Computed values

## ThOs4B4 (P42/n), temperature: 300
scattering in proportion to the density of states in r2SCAN with spin-orbit coupling results
thermopower of the undoped material at room temperature with DOS-proportional scattering: 50 uV/K

## ScAsTe (Pnma), temperature: 300
scattering in proportion to the density of states in r2SCAN with spin-orbit coupling results
thermopower of the undoped material at room temperature with DOS-proportional scattering: 32 uV/K